Computed values

crystal  space group  system  method  remark  result
monoclinic (P21/c) HfO2 with Al on 12.5% of the cation sites and compensating vacancies on 3.12% of the O sites  -  clamped to the polar phase's (001) plane at -2% biaxial strain, in its own lowest orientation, one quasi-random Hf28Al4O62 cell  r²SCAN+rVV10  -  volume/cation 32.55 Å³; σ∥ (mean in-plane stress, tensile positive) -5.5 GPa
α-cristobalite SiO2(101) slab with single (Q3) silanols at a coverage of 4.9 nm⁻²  -  surface O atom (bonded to H and Si, and to B of the adsorbate; donating an H bond to O; level with the adsorbate-free surface's top heavy atom) beside intact adsorbed BF3, θ = 0.61 nm⁻²  r²SCAN ΔSCF on r²SCAN+rVV10 geometries  its lab check passed, but had no case like this  O 1s binding energy (referenced to the vacuum level of the adsorbate-free surface, calibrated to one measured line) 540.22 eV; oxygen 1s core-electron binding energy shift (ΔCEBE) from the same level in the substrate 2.25 eV; O 1s initial-state shift vs. the substrate line 1.78 eV; screening component of the substrate-referenced oxygen 1s binding-energy shift 0.47 eV
ruthenium (Ru)  P63/mmc, no. 194  interstitial P (P_{i}) diffusion  r²SCAN+rVV10 on rescaled r²SCAN geometries  not checked against measurements; the small cell strains the interstitial, raising its energy; the small cell strains the saddle, raising its energy  3D migration energy barrier Em without zero-point correction 1.05 eV; energy barrier to diffusion in 3D with zero-point vibrational energy from r2SCAN 1.02 eV
InP (F-43m) with Be on 3.12% of the In sites (6.1×10²⁰ cm⁻³)  -  periodic array of neutral dopants, at the undoped r2SCAN+rVV10 lattice, site symmetry -43m  r2SCAN meta-GGA  not checked against measurements  average Be nearest-neighbor distance 2.261 Å; off-site displacement of the beryllium atom 0.00 Å; mean NN distance dNN of the replaced atom (undoped host) 2.549 Å
added hydrogen atom in amorphous Pd78Cu6Si16  -  average over simulation cells, zero-point energy not included  RPBE on rescaled r²SCAN geometries  the same calculation in r2SCAN missed its lab check on diffusion barriers; a lowest site has an imaginary mode, so a lower one may exist; for H in metallic glasses such barriers are mostly above the measured ones; a learned potential made the glass  Ea for diffusion 0.28 eV
substitutional aluminum impurity on a host site 2.3 Å below the stepped (321) face of molybdenum  -  -  RPBE on rescaled rev-vdW-DF2 geometries  the same calculation in rev-vdW-DF2 missed its lab check on pure metals  energy to replace one molybdenum atom with aluminum using the elemental solids as reservoirs -0.46 eV; segregation energy relative to the equivalent site 4.0 Å below the surface (negative if this site is favored) 0.04 eV
free-standing α-Al2O3(01-12) slab (corundum, R-3c) with 8 cation layers  -  Miller indices referred to a 4.8 × 4.8 × 13.0 Å cell, 2 H2O adsorbed per 24 Å² surface cell on each side  LDA on r²SCAN+rVV10 geometries  not checked against measurements  total energy referenced to the bulk alpha phase (corundum structure, R-3c) and isolated H2O molecules (T = 0 K) -150.4 meV per cation
low-density amorphous InGaZnO4 (5.24 g/cm³)  -  In atom (bonded to 6 O; 3.99 Å from the defect) at an O vacancy (charge 0; the missing O was bonded to 1 Ga and 2 Zn; nearest metals Ga at 1.6 Å, Zn at 1.7 Å, Zn at 2.1 Å, Zn at 2.9 Å and Ga at 3.0 Å)  r2SCAN meta-GGA  not checked against measurements; a learned potential made the glass; includes a lasting rearrangement of the glass; with the core hole its sign may differ  initial-state In 1s core-level shift (CLS) from the mean In binding energy in the defect-free film 0.04 eV; In 1s binding energy shift in the initial-state approximation, relative to the same atom without the defect -0.06 eV
gas-phase dissociative ionization e⁻ + InMe(NH2)2 → In(NH2)2 + CH3⁺ + 2 e⁻  -  -  ωB97M-V//ωB97X-D3(BJ)  not checked against measurements  thermochemical onset at 0 K 12.52 eV
polar orthorhombic Pca21 phase of HfO2 in which yttrium replaces 12.5% of the cations, filling consecutive cation planes normal to c one at a time, and 3.12% of the oxygen atoms are removed for charge balance  -  0 GPa, relaxed Hf28Y4O62 supercell, single domain, 1-axis on the long axis, 3-axis on the polarization vector as defined from cubic fluorite  DFT (PBEsol)  not checked against measurements; a more distorted form of the stress-free polar phase is lower  elastic modulus C11 359 GPa; elastic modulus C22 376 GPa; elastic modulus C33 373 GPa; elastic modulus C23 130 GPa; elastic modulus C13 114 GPa; elastic modulus C12 146 GPa
NbF4_ads → NbF3_ads + F_ads on silicon-terminated NbSi2(10-12)  -  -  harmonic transition-state theory on RPBE//rev-vdW-DF2  the surface itself rearranges  decadic logarithm of the forward rate coefficient in s⁻¹ at 200 °C 5.6; decadic logarithm of the forward rate coefficient in s⁻¹ at 300 °C 6.8; decadic logarithm of the forward rate coefficient in s⁻¹ at 400 °C 7.6; lg(k_rev/s⁻¹) at 300 °C, site-normalised, unit coverages 7.6
the aqueous cleavage of the Si-O bond of Si(CH3)2(OH)-OH (a cluster model of a low-k organosilicate) by H3PO4  -  3 further explicit waters, etchant at 1 mol/L, direct path with no adduct  ωB97M-V/SMD//B3LYP-D4  this method missed its lab check; the change with temperature is unreliable  effective activation Gibbs energy at 80 °C (maximum rise above the lowest preceding minimum, reactants included) 101.4 kJ mol⁻¹; common logarithm of the transition-state theory (TST) rate per bond per second in 1 molar etchant at 80 °C -2.1; effective activation Gibbs energy at 160 °C (maximum rise above the lowest preceding minimum, reactants included) 117.9 kJ mol⁻¹; common logarithm of the transition-state theory (TST) rate per bond per second in 1 molar etchant at 160 °C -1.3
Si0.5Ge0.5(100)-(2×1), with one F on each dimer atom  -  etch step (*Ge)2(*GeF)SiF + HF(g) → (*Ge)(*GeF)SiF2 + *GeH (HF breaking the Si-Ge back bond), at the Si that starts bonded to F at 1.59, Ge at 2.38, Ge at 2.38 and Ge at 2.46 Å, whose 2.38 Å bond breaks, 1.22 nm² cell  HSE06-D3(BJ)//r²SCAN+rVV10 with a ωB97M-V cluster correction  r2SCAN+rVV10 missed its lab check on barriers; one random arrangement of the alloy  intrinsic activation barrier (referenced to the adsorbed reactants) 1.70 eV; transition-state energy minus the sum of the isolated reactant energies 1.18 eV; backward activation energy Ea,b 1.91 eV
boron nitride (BN)  F-43m, no. 216  Ni_{i} center, net charge: +2, number of unpaired electrons: 2  PBEsol (partly with r²SCAN force constants) + T-matrix  not checked against measurements; the defect's scattering is probably a little low; a weak resonance can come from the cell's size; leaves out scattering by the defect's spin or reorientation; rough, as a distortion around the defect is nearly unstable  resonance frequency for phonon scattering 5.0 THz
Ge–H bond breaking by F⁻ attack on Ge(SiH3)F2-H in water (cluster model for SiGe)  -  1 M etchant, 3 more waters treated explicitly, associative channel  PBE0-D3(BJ)/SMD//B3LYP-D4  this method missed its lab check; no saddle was found, so a constrained structure stands in for it; in ωB97M-V/SMD it lies below a neighboring minimum, so is no barrier from that side  ΔG_TS1 relative to the sum of the isolated reactants (Ge–F bond making, T = 25 °C) 32.8 kJ mol⁻¹
Si dangling bond (backed by two C and one N) with added H near the interface of nitrided SiO2 on 4H-SiC(11-20)  -  d = 0.7 Å into 4H-SiC from interface 1  r2SCAN meta-GGA  one site in one model; this method missed its lab check  Si-H bond distance, charge state 0 1.479 Å; harmonic Si-H stretch frequency at charge 0 2238 cm⁻¹; anharmonic Si-H stretch wavenumber, charge state 0 2173 cm⁻¹; harmonic vibrational frequency of the Si-D stretch, charge 0 1610 cm⁻¹; anharmonic Si-deuterium stretching vibrational frequency in the 0 charge state 1576 cm⁻¹
H-Si(111) surface with each top Si atom singly terminated  -  etch step (*Si)3Si• + CH3Cl(g) → (*Si)3SiCl + CH3(g) (the dangling bond taking Cl from CH3Cl), simulation box with 1.15 nm² in-plane area  r²SCAN+rVV10  not checked against measurements  energy of adsorption before reaction (negative = favourable) -0.21 eV; energy of the separated products relative to the separated reactants -0.64 eV; reaction energy before product desorption (relative to isolated reactants) -0.69 eV; desorption energy E_des of the volatile product 0.04 eV
near-interface hydrogen interstitial in HfO2/SiO2/strained Si0.75Ge0.25(001) (lattice-matched in plane to Si)  -  1.6 Å into the amorphous SiO2 from interface 4, the lower (001) face of Si0.75Ge0.25 against SiO2, bonded to 1 O at charge +1, bonded to 1 Si at charge -1, Fermi level at the VBM of Si0.75Ge0.25, against H2 molecules  HISS  one site in one model; probably a metastable form; the H stays a proton, with its electrons on the stack's own atoms; not checked against measurements  formation energy (q = 0) 1.77 eV
titanium nitride (TiN)  Fm-3m, no. 225  freestanding 1.91 nm thick membrane with (100) surface orientation, made, thickness 9 ML, temperature 300 K, current direction [011]  PBEsol on rescaled r²SCAN geometries  not checked against measurements  ballistic conductance per width G/W at -0.2 eV relative to the Fermi level 26.9 G₀/nm; ballistic conductance per width G/W at -0.1 eV relative to the Fermi level 28.4 G₀/nm; ballistic conductance per width G/W at +0.1 eV relative to the Fermi level 30.1 G₀/nm; ballistic conductance per width G/W at +0.2 eV relative to the Fermi level 31.8 G₀/nm
SOCl2 adsorbed on hydroxylated monoclinic ZrO2(-111), with 4.5 bridging OH per nm²  -  coverage 0.75 per nm², intact  r²SCAN+rVV10  at best metastable, as a reacted form is lower in r2SCAN+rVV10  slab deformation energy 0.12 eV; adsorbate deformation energy 0.09 eV; interaction energy of the strained adsorbate and surface in the distortion/interaction analysis -1.18 eV; E_ads,nl (nonlocal dispersion part of the adsorption energy) -0.36 eV; change in vibrational zero-point energy (ZPE) due to adsorption 0.03 eV; highest harmonic wavenumber of the adsorbate 1158 cm⁻¹
aqueous cleavage of the Si-O bond of Si(CH3)2-O in the ring Si(CH3)2O(SiH2O)2 (a cluster model of a low-k organosilicate) by acid hydrolysis with H3O⁺  -  1 M etchant, +3 explicit H2O, direct reaction, no adduct formed  ωB97M-V/SMD//B3LYP-D4  this method missed its lab check; probably too high, as the hydronium must stay beside the bond  gas-phase electronic contribution to the activation free energy at 25 °C 7.8 kJ mol⁻¹; implicit-solvent correction to the activation free energy at 25 °C 29.8 kJ mol⁻¹; zero-point vibrational energy (ZPVE) contribution to the Gibbs energy of activation at 25 °C 5.8 kJ mol⁻¹; thermal correction to ΔH‡ at 25 °C (ZPE not included) -2.7 kJ mol⁻¹; activation entropy term −TΔS‡ at 25 °C 59.6 kJ mol⁻¹
a single Cu adatom on two layers of pseudomorphic Co on Cu(100)  -  -  transition-state theory on r²SCAN+rVV10 with PBEsol's prefactor  not checked against measurements; the added element's arrangement is assumed; the prefactor is assumed, and may be tenfold off  exchange rate per path with a surface atom at 25 °C 1.5e-10 s⁻¹; exchange rate per path with a surface atom at 100 °C 4.6e-06 s⁻¹; exchange rate per path with a surface atom at 250 °C 0.60 s⁻¹; exchange rate per path with a surface atom at 400 °C 410 s⁻¹
gas-phase negative ion formation via e⁻ + MgH2 → MgH⁻ + H  -  -  ωB97M-V//ωB97X-D3(BJ)  not checked against measurements  thermochemical onset at 0 K 2.23 eV
SiCl2OH adspecies on the Si termination of Mo3Si(110)  -  -  RPBE//rev-vdW-DF2  the same calculation in rev-vdW-DF2 missed its lab check  formation energy relative to H2O(g), SiH4(g), HCl(g) and H2(g) -2.57 eV
a-InGaO (In:Ga = 1:5)  -  O vacancy (charge +1; the missing O was bonded to 3 Ga; nearest metals Ga at 1.7 Å, Ga at 1.9 Å, Ga at 2.2 Å, Ga at 3.4 Å and Ga at 3.5 Å)  r2SCAN meta-GGA  not checked against measurements; a learned potential made the glass; this form is never the stable one in HSE06  square root of the second central moment of the full EPR spectrum due to In, Ga and H hyperfine interactions 65.0 mT; standard deviation σ of the entire In, Ga and H hyperfine pattern in ESR after removing the nucleus with the largest contribution 40.1 mT; spin participation ratio (as a fraction of a cell of about 180 atoms) 0.042
Rh6Sn5B2  P-62m, no. 189  cell and coordinates from the r²SCAN meta-GGA  PBEsol + Boltzmann transport with a constant relaxation time  the same calculation in r2SCAN missed its lab check on Hall coefficients for a constant mean free path  low-field ordinary Hall constant at 295 K for a field applied along the a direction (positive if hole-like) 2.26 ×10⁻¹⁰ m³/C; low-field ordinary Hall coefficient RH at 295 K for B ∥ c -2.54 ×10⁻¹⁰ m³/C; ordinary RH at 295 K (low-field limit, directional average, negative if electron-like) 0.660 ×10⁻¹⁰ m³/C
bixbyite indium oxide  Ia-3, no. 206  Mo_{In} center, In(C2) site, q = +3, without phonon-carrier scattering, n_def = 1e20 cm⁻³  PBEsol (partly with r²SCAN force constants) + T-matrix and Boltzmann transport  the same calculation in r2SCAN missed its lab check on dopants that give free carriers  average defect scattering rate of 0.5 THz phonons from mass contrast alone 0.00046 ns⁻¹; average defect scattering rate of 1 THz phonons from mass contrast alone 0.0074 ns⁻¹; average defect scattering rate of 1.5 THz phonons from mass contrast alone 0.039 ns⁻¹; average defect scattering rate of 2 THz phonons from mass contrast alone 0.14 ns⁻¹; average defect scattering rate of 3 THz phonons from mass contrast alone 0.98 ns⁻¹; average defect scattering rate of 4 THz phonons from mass contrast alone 3.3 ns⁻¹
adsorbed Ti(C6H6) on the silicon-terminated (210) surface of TiSi (indexed with b < c < a)  -  -  rev-vdW-DF2  this method missed its lab check  formation energy (reference species: Ti(s), CH4(g), H2(g)) 5.10 eV
copper dialuminide (CuAl2)  I4/mcm, no. 140  one N atom captured by the Al monovacancy, N at a site neighboring 4 Al  PBEsol on rescaled r²SCAN geometries  not checked against measurements  interstitial N–vacancy binding energy without zero-point correction (positive = attractive) 0.24 eV; energy released when the vacancy captures an interstitial N atom (positive if exothermic, with r²SCAN zero-point correction) 0.24 eV
an isolated pair of neutral Ar and Ru atoms  -  lowest electronic state found, positive if the Ru end is positive  scalar-relativistic r²SCAN  -  dipole moment at R = 1.2 Å 0.96 D; dipole moment at R = 1.3 Å 0.94 D; dipole moment at R = 1.4 Å 0.77 D; dipole moment at R = 1.5 Å 0.58 D; dipole moment at R = 1.6 Å 0.58 D; dipole moment at R = 1.8 Å 0.16 D
aqueous-phase attack of the HF2⁻ ion that cleaves the Si–N bond of Si(NHSiH3)(OH)2-NHSiH3 (a cluster representing silicon nitride)  -  3 added explicit waters, c(etchant) = 1 mol/L, associative path instead of the lowest path located  ωB97M-V/SMD//B3LYP-D4  this method missed its lab check; ωB97M-V's Si-N barriers are far below those from measured etch rates  effective activation Gibbs energy at 25 °C (maximum rise above the lowest preceding minimum, reactants included) 55.5 kJ mol⁻¹
GaN(0001) slab with its topmost Ga atoms present as 75% Ga–NH2 and 25% Ga–NH3  -  band of the antisymmetric N-H stretch of weakly hydrogen-bonded NH2 bonded to Ga (the higher in wavenumber of 2 such; 3 modes per cell), computational cell 1.0 nm² in area  rev-vdW-DF2  the slab has an unscreened polarization field  intensity-weighted band centre (harmonic) 3447 cm⁻¹